Calculated properties

r2SCAN+rVV10 run on C11H11ClN2O2S (P-1) finished: formation energy per atom = -0.15 eV atom⁻¹
r2SCAN+U+rVV10 run on CrVI4 (P-1, triclinic) finished: formation energy per atom = -0.66 eV atom⁻¹
DFT-r2SCAN run on Ba4InSn (C2/c, monoclinic) finished: formation energy per atom = -0.52 eV atom⁻¹
r2SCAN+rVV10 run on RbRhUSe3 (Cmcm, orthorhombic) finished: formation energy per atom = -1.21 eV atom⁻¹
r2SCAN+U+rVV10 run on Rb6MnI8 (R-3, rhombohedral) finished: formation energy per atom = -1.51 eV atom⁻¹
r2SCAN+rVV10 run on Fr2PoS2 (Cmc21, orthorhombic) finished: formation energy per atom = -0.95 eV atom⁻¹
DFT-r2SCAN run on NaPdF3 (P21/m, monoclinic) finished: formation energy per atom = -2.04 eV atom⁻¹
DFT-r2SCAN run on Sr2ZrIrO6 (Fm-3m, cubic) finished: formation energy per atom = -2.71 eV atom⁻¹
r2SCAN+rVV10 run on C12H8F2N2O2 (P-1) finished: formation energy per atom = -0.32 eV atom⁻¹
DFT-r2SCAN run on NaFeCoAs2 (I-4m2, tetragonal) finished: formation energy per atom = -0.29 eV atom⁻¹
DFT-r2SCAN run on HfRu4Ga3 (Pmmm, orthorhombic) finished: formation energy per atom = -0.49 eV atom⁻¹
DFT-r2SCAN run on BaThN2 (P63/mmc) finished: formation energy per atom = -1.43 eV atom⁻¹